{"formula": "Ta4W3", "sg": "No. 8", "case": "(010) face, 6.4 Å film", "xc": "HSEsol", "remark": "doubtful: it includes the strain energy of another functional's geometry", "E_surf [J/m2]": 3.9}
{"formula": "Y6GaTe5", "sg": "C2/m", "case": "(010) surface, 19.2 Å film", "xc": "HSE06", "remark": "doubtful: it includes the strain energy of another functional's geometry", "E_surf [J/m2]": 0.7}
{"formula": "Hf2Zr2VN5", "sg": "No. 12", "case": "(110) face, 11.9 Å film", "xc": "r²SCAN", "remark": "doubtful", "E_surf [J/m2]": 2.8}
{"formula": "V3Mo", "sg": "No. 63", "case": "(110) face, 4.9 Å film", "xc": "r2SCAN+D3(BJ)-ATM", "E_surf [J/m2]": 3.2}